First-principles data

HSE06 ΔSCF on r2SCAN geometries predicts that an O atom (neighbours Zn at 1.92 Å (which has 4 O), Zn at 1.99 Å (3 O), Zn at 1.99 Å (5 O), Zn at 2.04 Å (4 O); 2.59 Å from the defect) at interstitial H (charge -1; as H on metal; nearest metals Zn at 1.7 Å, Zn at 1.7 Å, Zn at 2.6 Å, Ga at 2.6 Å and Zn at 3.4 Å) in amorphous Ga-Zn oxide (Ga:Zn = 1:2) (remark: not checked against measurements; a learned potential made the glass; usually not the lowest form at this charge; without the cell's charged background, about 0.2 eV higher per unit of positive charge) has an O 1s chemical shift in binding energy, referenced to the average of all O sites in the defect-free film of -0.74 eV. PBEsol ΔSCF on r2SCAN geometries predicts that Ge on La's site in hexagonal La2O3 (space group P-3m1) (charge +1, atom: O with 5 La at 2.39 to 2.85 Å, 3.6 Å from the defect) (remark: such values missed their lab check) has an O 1s binding energy shift with respect to the corresponding site in the pristine bulk of -0.17 eV and an O 1s core-level shift with respect to the site-averaged pristine bulk value of -0.43 eV. r2SCAN ΔSCF predicts that an O atom (neighbours Ga at 1.81 Å (which has 4 O), In at 2.01 Å (4 O), Zn at 2.02 Å (4 O); 1.88 Å from the defect) at an O vacancy (charge +2; the missing O was bonded to 2 In, 1 Ga and 1 Zn; nearest metals Ga at 2.1 Å, Zn at 2.4 Å, In at 2.4 Å, In at 2.6 Å and Ga at 3.2 Å) in amorphous 2:1:2 indium-gallium-zinc oxide (remark: not checked against measurements; a learned potential made the glass; without the cell's charged background, about 0.2 eV higher per unit of positive charge) has an O 1s chemical shift in binding energy, referenced to the average of all O sites in the defect-free film of 0.86 eV. HSE06 ΔSCF on r2SCAN geometries predicts that an O atom (neighbours Zn at 2.03 Å (which has 4 O), In at 2.16 Å (5 O), In at 2.21 Å (5 O), In at 2.47 Å (6 O); 2.4 Å from the defect) at interstitial H (charge -1; as H on metal; nearest metals In at 1.8 Å, In at 1.9 Å, Zn at 2.9 Å, In at 3.0 Å and Zn at 3.4 Å) in amorphous In-Zn oxide (In:Zn = 2:1) (remark: not checked against measurements; a learned potential made the glass; usually not the lowest form at this charge; without the cell's charged background, about 0.2 eV higher per unit of positive charge) has an O 1s chemical shift in binding energy, referenced to the average of all O sites in the defect-free film of -0.10 eV. HSE06 ΔSCF on r2SCAN geometries gives an O atom (of a hydroxyl; neighbours Ga at 2.08 Å (which has 5 O), Ga at 2.10 Å (5 O), Ga at 2.14 Å (5 O); H at 0.970 Å; 0.97 Å from the defect) at interstitial H (charge +1; as a hydroxyl; nearest metals Ga at 2.5 Å, Ga at 2.5 Å, Zn at 2.5 Å, Zn at 2.5 Å and Ga at 2.6 Å) in amorphous Ga-Zn oxide (Ga:Zn = 5:1) (remark: a learned potential made the glass; includes a lasting rearrangement of the glass; without the cell's charged background, about 0.2 eV higher per unit of positive charge) an O 1s chemical shift in binding energy, referenced to the average of all O sites in the defect-free film of 1.57 eV. HSE06 ΔSCF on r2SCAN+rVV10 geometries predicts that an O atom (in C2HF3O2; bonded to H and C) of reacted CF3COOH (turned into C3H4F3O2 (with CH3 from the slab, on Si)) on TMS-functionalized α-cristobalite SiO<sub>2</sub>(101) with 2.4 O-TMS and 2.4 OH per nm² (surface concentration Γ = 0.61 nm⁻²) (remark: not checked against measurements; one of several forms of this termination; other products may be lower) has a change in oxygen 1s binding energy from that of oxygen bonded to hydrogen and carbon in CF<sub>3</sub>COOH vapor of -2.95 eV. LAK ΔSCF on r2SCAN geometries predicts that an O atom (neighbours Zn at 1.89 Å (which has 4 O), Zn at 2.07 Å (5 O), In at 2.10 Å (6 O), In at 2.42 Å (6 O); 2.61 Å from the defect) at interstitial H (charge -1; as H on metal; nearest metals Zn at 1.6 Å, Zn at 1.9 Å, In at 2.9 Å, Zn at 3.0 Å and Zn at 3.0 Å) in amorphous indium-zinc oxide (1:3 In:Zn) (remark: not checked against measurements; a learned potential made the glass; usually not the lowest form at this charge; without the cell's charged background, about 0.2 eV higher per unit of positive charge) has an O 1s chemical shift in binding energy, referenced to the average of all O sites in the defect-free film of -0.75 eV. PBEsol ΔSCF on r2SCAN+rVV10 geometries gives an O atom (bonded to H and C, and to W of the surface) of intact adsorbed EtOH on bare W(110) (coverage 0.88 per nm²) (remark: not checked against measurements) a core-level O 1s binding-energy shift (relative to O bonded to H and C in gaseous EtOH, after adding the adsorbate-free surface's work function) of -0.33 eV. LAK ΔSCF on r2SCAN geometries gives an O atom (neighbours Ga at 1.86 Å (which has 4 O), Ga at 1.89 Å (5 O), Ga at 1.98 Å (4 O); 2.69 Å from the defect) at interstitial H (charge -1; as H on metal; nearest metals Ga at 1.6 Å, Ga at 2.3 Å, Ga at 2.6 Å, Ga at 2.7 Å and Ga at 3.1 Å) in amorphous Ga2O3 (remark: not checked against measurements; a learned potential made the glass; usually not the lowest form at this charge; includes a lasting rearrangement of the glass; without the cell's charged background, about 0.2 eV higher per unit of positive charge) an O 1s chemical shift in binding energy, referenced to the average of all O sites in the defect-free film of 0.26 eV. RPBE ΔSCF on r2SCAN+rVV10 geometries predicts that an O atom (bonded to H and C, and to Ir of the surface; donating an H bond to O) of intact adsorbed MeOH on O-covered Ir(111) (0.25 ML, fcc sites, 2×2) (surface concentration Γ = 0.98 nm⁻²) (remark: not checked against measurements) has a core-level O 1s binding-energy shift (relative to O bonded to H and C in gaseous MeOH, after adding the adsorbate-free surface's work function) of -0.57 eV. r2SCAN ΔSCF predicts that an O atom (neighbours Ga at 1.86 Å (which has 3 O), Zn at 2.08 Å (4 O), In at 2.29 Å (6 O), In at 2.47 Å (6 O); 2.44 Å from the defect) at an O vacancy holding one H (charge +1; as H on metal; the missing O was bonded to 1 In and 3 Ga; nearest metals Ga at 1.6 Å, Ga at 2.3 Å, In at 2.4 Å, Ga at 2.5 Å and Ga at 3.1 Å) in amorphous In-Ga-Zn oxide (In:Ga:Zn = 1:3:2) (remark: not checked against measurements; a learned potential made the glass; without the cell's charged background, about 0.2 eV higher per unit of positive charge) has an O 1s chemical shift in binding energy, referenced to the average of all O sites in the defect-free film of -0.10 eV. HSE06 ΔSCF on r2SCAN geometries predicts that an O atom (neighbours Ga at 1.81 Å (which has 4 O), Ga at 1.89 Å (4 O), In at 2.15 Å (6 O)) in melt-quenched amorphous InGaZnO<sub>4</sub> (quench rate 3 K/ps) (non-defective cell, melt-quench realization 5) (remark: not checked against measurements; a learned potential made the glass) has an O 1s chemical shift in binding energy, referenced to the average of all O sites in the defect-free film of 0.40 eV. r2SCAN ΔSCF on HSE06 geometries predicts that an O atom (bonded to 2 Al at 1.87 to 1.89 Å and 2 Hf at 2.19 Å; 0.3 Å into the amorphous HfO2 from the interface) in a stack of a-HfO<sub>2</sub>-coated a-Al<sub>2</sub>O<sub>3</sub> (remark: atoms' shifts narrowly missed their lab check; one small model of the interface) has an O 1s chemical shift from the average binding energy in the bulk-like region of the amorphous HfO<sub>2</sub> of 0.62 eV. HSE06 ΔSCF on r2SCAN geometries gives an O atom (neighbours Zn at 1.96 Å (which has 3 O), Zn at 2.07 Å (5 O), In at 2.11 Å (5 O), Zn at 2.16 Å (5 O), In at 2.63 Å (6 O); 2.66 Å from the defect) at interstitial H (charge -1; as H on metal; nearest metals Zn at 1.7 Å, Zn at 1.7 Å, Zn at 2.7 Å, In at 2.9 Å and Zn at 3.0 Å) in amorphous 1:1:2 indium-gallium-zinc oxide (remark: not checked against measurements; a learned potential made the glass; usually not the lowest form at this charge; without the cell's charged background, about 0.2 eV higher per unit of positive charge) an O 1s chemical shift in binding energy, referenced to the average of all O sites in the defect-free film of -0.22 eV. PBEsol ΔSCF on HSE06 geometries gives an O atom (bonded to 2 Hf at 1.94 to 1.97 Å with an angle of 148°; 1.5 Å into the amorphous HfO2 from the SiO2/HfO2 interface nearest the channel's upper face) in a stack of HfO<sub>2</sub> on (001) Si with a nitrided SiO<sub>2</sub> IL (remark: atoms' shifts narrowly missed their lab check; one small model of the interface; includes this model's interface dipole) an O 1s core-electron binding-energy shift ΔE<sub>b</sub> against the interior average of the amorphous SiO<sub>2</sub> on the top face of the channel of -1.91 eV, an initial-state O 1s CLS vs. the mean line inside a-SiO<sub>2</sub> on the upper channel face of -0.78 eV and a final-state (FS) part of the oxygen 1s photoemission shift, measured from the average line inside the amorphous SiO<sub>2</sub> atop the channel of -1.13 eV. PBEsol ΔSCF on r2SCAN geometries gives an O atom (bonded to 3 Hf at 2.05 to 2.19 Å and 1 La at 2.55 Å; bonded to the added La; 4.2 Å into the monoclinic HfO2(001) from the electrode's outer plane) at La on Hf's site (2.8 Å into the monoclinic HfO2(001) from the electrode's outer plane) in a stack of monoclinic-phase HfO<sub>2</sub>(001) capacitor with Ti<sub>3</sub>AlC(001) electrodes (remark: atoms' shifts narrowly missed their lab check; one small model of the interface; the stack's own moments are left out; the shift's zero is unsure by a few tenths of an eV) a ΔBE(O 1s) vs. the defect-free m-HfO<sub>2</sub>(001) mean at 3–5.5 Å from the metal of -0.08 eV, an O 1s binding energy shift due to initial-state effects, taking as reference the mean line 3 to 5.5 Å from the metal in the defect-free monoclinic HfO<sub>2</sub>(001) film of -0.10 eV and a final-state binding-energy shift ΔE<sub>final</sub> of O 1s w.r.t. the site average in pristine m-HfO<sub>2</sub>(001) at a distance of 3 to 5.5 Å from the metal of 0.02 eV. PBEsol ΔSCF on r2SCAN+rVV10 geometries gives an O atom (in O2Ru; bonded to Ru) of reacted RuO4 (split into O2Ru (on Ru) and 2 × O (on Ru)) on Ru(0001) surface with a 1/4 ML p(2×2) oxygen adlayer in hcp hollow sites (surface concentration Γ = 0.99 nm⁻²) (remark: not checked against measurements; other products may be lower) a chemical shift of the oxygen 1s binding energy relative to oxygen bonded to ruthenium in RuO<sub>4</sub> vapour, corrected by adding the work function of the adsorbate-free surface of -4.42 eV. HSE06 ΔSCF on r2SCAN+rVV10 geometries predicts that an O atom (bonded to C, and to Hf of the surface) of intact adsorbed HCOOH on hydroxylated monoclinic HfO2(-111), with 2.3 terminal OH and 2.3 bridging OH per nm² (coverage 0.76 per nm²) (remark: not checked against measurements; at best metastable, as a reacted form is lower) has an O 1s core-level shift (CLS) from the line of O bound to C in gas-phase HCOOH of -1.02 eV. r2SCAN ΔSCF on r2SCAN+rVV10 geometries gives an O atom (in C4CoO4; bonded to C; O-C 1.15 Å; one of 6 alike) of reacted Co2(CO)8 (split into 2 × C4CoO4 (on Co and Si)) on adsorbate-free CoSi<sub>2</sub>(111) cut to expose an intact Si-Co-Si sandwich layer (surface concentration Γ = 0.91 nm⁻²) (remark: not checked against measurements; other products may be lower) a chemical shift ΔE<sub>b</sub> of the O 1s photoelectron line against its mean position for the different C-bonded O atoms in Co<sub>2</sub>(CO)<sub>8</sub> vapour, on adding the substrate's work function before adsorption of -1.90 eV, an initial-state part of the O 1s shift (relative to O bonded to C in gaseous Co2(CO)8, the mean over its unlike such atoms, after adding the adsorbate-free surface's work function) of 0.05 eV and a final-state (screening) part of the O 1s shift (relative to O bonded to C in gaseous Co2(CO)8, the mean over its unlike such atoms, after adding the adsorbate-free surface's work function) of -1.95 eV. r2SCAN ΔSCF gives a Hf vacancy defect (Vac<sub>Hf</sub>) in ordered Hf<sub>0.5</sub>Zr<sub>0.5</sub>O<sub>2</sub> (space group No. 7) (polar orthorhombic phase, Hf and Zr in alternate (001) planes, charge -4, atom: O with 1 Zr at 1.96 Å and 1 Hf at 1.99 Å, 2.2 Å from the defect) (remark: such values missed their lab check) an O 1s binding energy shift with respect to the corresponding site in the pristine bulk of -1.39 eV, an O 1s core-level shift with respect to the site-averaged pristine bulk value of -1.61 eV, an initial-state contribution to the O 1s core-level shift relative to the same site in the perfect crystal of -1.23 eV and a final-state contribution to the O 1s core-level shift relative to the same site in the perfect crystal of -0.16 eV. LAK ΔSCF on r2SCAN geometries gives an O atom (neighbours Ga at 1.88 Å (which has 4 O), Zn at 2.01 Å (4 O), Zn at 2.06 Å (4 O), Zn at 2.17 Å (4 O)) in amorphous Ga-Zn oxide (Ga:Zn = 1:5) (defect-free, quenched sample 1) (remark: not checked against measurements; a learned potential made the glass) an O 1s chemical shift in binding energy, referenced to the average of all O sites in the defect-free film of -0.02 eV. r2SCAN ΔSCF on HSE06 geometries gives an O atom (bonded to 4 Hf at 2.07 to 2.79 Å; 1.9 Å from the defect's centre; 2.2 Å into the monoclinic HfO2 from the interface) at an O vacancy (charge +2; 1.5 Å into the monoclinic HfO2 from the interface) in a stack of monoclinic-phase (001) HfO<sub>2</sub> on top of a-SiO<sub>2</sub> (remark: atoms' shifts narrowly missed their lab check; one small model of the interface) an O 1s binding energy shift with respect to the average peak position within the monoclinic HfO<sub>2</sub> without the defect of 1.24 eV. r2SCAN ΔSCF gives a Br atom occupying an O lattice site (Br<sub>O</sub>) in alpha-aluminum(III) oxide (space group No. 167) (charge +1, atom: O with 4 Al at 1.75 to 2.07 Å, 3.9 Å from the defect) (remark: such values missed their lab check) an O 1s core-electron binding energy shift (ΔCEBE) relative to the pristine lattice of 0.78 eV, an O 1s initial-state CLS vs. defect-free bulk of 0.69 eV and a core-hole screening component of the oxygen 1s XPS chemical shift vs. the defect-free crystal of 0.09 eV. r2SCAN ΔSCF predicts that an O atom (bonded to 2 Hf at 1.95 to 1.97 Å with an angle of 108°; 2.7 Å from the defect's centre; 4.3 Å into the monoclinic HfO2(010) from the electrode's outer plane) at interstitial O (2.1 Å into the monoclinic HfO2(010) from the electrode's outer plane) in a stack of monoclinic HfO2(010) between TiN(001) electrodes (remark: atoms' shifts narrowly missed their lab check; one small model of the interface; the stack has a lower, rebuilt form; includes a wider rearrangement of the stack; atoms move off their sites; the shift's zero is unsure by a few tenths of an eV) has a ΔBE(O 1s) vs. the defect-free m-HfO<sub>2</sub>(010) mean at 3–5.5 Å from the metal of -1.17 eV. HSE06 ΔSCF on r2SCAN geometries gives an O atom (of a hydroxyl; neighbours Zn at 2.01 Å (which has 4 O), In at 2.25 Å (5 O), In at 2.27 Å (6 O); H at 0.989 Å; 0.99 Å from the defect) at interstitial H (charge -1; as a hydroxyl; nearest metals Zn at 2.6 Å, In at 2.7 Å, In at 2.8 Å, In at 3.0 Å and Ga at 3.2 Å) in amorphous 2:2:1 indium-gallium-zinc oxide (remark: a learned potential made the glass; metals trap two of the electrons, and in HSE06 such forms are almost never as stable as charge +1; includes a lasting rearrangement of the glass; without the cell's charged background, about 0.2 eV higher per unit of positive charge) an O 1s chemical shift in binding energy, referenced to the average of all O sites in the defect-free film of 0.85 eV. LAK ΔSCF on r2SCAN geometries gives an O atom (of a hydroxyl; neighbours Ga at 1.90 Å (which has 4 O), In at 2.12 Å (6 O); H at 1.004 Å; 1.0 Å from the defect) at interstitial H (charge -1; as a hydroxyl; nearest metals Ga at 2.5 Å, In at 2.5 Å, Ga at 2.6 Å, Ga at 3.0 Å and Ga at 3.0 Å) in amorphous 2:3:1 indium-gallium-zinc oxide (remark: a learned potential made the glass; it may ionize in a larger cell; metals trap two of the electrons, and in HSE06 such forms are almost never as stable as charge +1; without the cell's charged background, about 0.2 eV higher per unit of positive charge) an O 1s chemical shift in binding energy, referenced to the average of all O sites in the defect-free film of 1.38 eV. PBEsol ΔSCF on HSE06 geometries gives an O atom (bonded to 2 Si at 1.62 Å with an angle of 121°; 5.1 Å into the amorphous SiO2 from the interface) in a stack of SiO<sub>2</sub>/Si(110) stack (remark: atoms' shifts narrowly missed their lab check; one small model of the interface) an O 1s chemical shift from the average binding energy in the bulk-like region of the amorphous SiO<sub>2</sub> of -0.08 eV, an initial-state (IS) term of the O 1s core-level shift (CLS) with the mean line inside the amorphous SiO<sub>2</sub> taken as zero of -0.08 eV and a screening contribution to the O 1s binding energy shift relative to the average in the amorphous SiO<sub>2</sub> interior of 0.00 eV. HSE06 ΔSCF gives an O atom (bonded to 2 Ga at 1.87 to 1.96 Å and 1 In at 2.24 Å; 2.7 Å from the defect's centre; 2.5 Å into the amorphous InGa3Zn2O8 from the interface) at an O vacancy (charge 0; 2.5 Å into the amorphous InGa3Zn2O8 from the interface) in a stack of amorphous HfO2 on amorphous InGa3Zn2O8 (remark: atoms' shifts narrowly missed their lab check; one small model of the interface) a change in the same atom's O 1s binding energy on introducing the defect of 0.09 eV. PBEsol ΔSCF on r2SCAN geometries gives Au on In's site in bixbyite In2O3 (space group Ia-3) (charge 0, on the In site with 6 O at 2.13 to 2.23 Å, atom: O with 3 In at 2.05 to 2.11 Å and 1 Au at 2.63 Å, 2.6 Å from the defect) (remark: such values missed their lab check) an O 1s core-electron binding energy shift (ΔCEBE) relative to the pristine lattice of -0.64 eV. HSE06 ΔSCF predicts that an O atom (bonded to 3 Zr at 2.06 to 2.11 Å; 5.9 Å into the monoclinic ZrO2 from the interface) in a stack of monoclinic ZrO2(001) on amorphous SiO2 (remark: atoms' shifts narrowly missed their lab check; one small model of the interface) has a ΔBE of O 1s (reference: mean line inside monoclinic ZrO<sub>2</sub>) of -0.23 eV. LAK ΔSCF on r2SCAN geometries gives an O atom (neighbours Zn at 1.93 Å (which has 4 O), Zn at 1.94 Å (4 O), In at 2.08 Å (5 O), In at 2.37 Å (6 O)) in amorphous 4:1:1 indium-gallium-zinc oxide (non-defective cell, melt-quench realization 1) (remark: not checked against measurements; a learned potential made the glass) an O 1s chemical shift in binding energy, referenced to the average of all O sites in the defect-free film of 0.17 eV. HSE06 ΔSCF predicts that an O atom (bonded to 1 C at 1.39 Å and 1 Si at 1.64 Å with an angle of 104°; bonded to the added C; 2.0 Å into the amorphous SiO2 from the interface at the C face (000-1) of 4H-SiC) at interstitial C (charge -1; spin moment 1 μB; 1.8 Å into the amorphous SiO2 from the interface at the C face (000-1) of 4H-SiC) in a stack of SiO<sub>2</sub>/4H-SiC stack with (0001) and (000-1) interfaces (remark: atoms' shifts narrowly missed their lab check; one small model of the interface; the mean of any spin-split line) has an O 1s chemical shift from the average binding energy in the bulk-like region of the amorphous SiO<sub>2</sub> in the absence of the defect of -1.11 eV.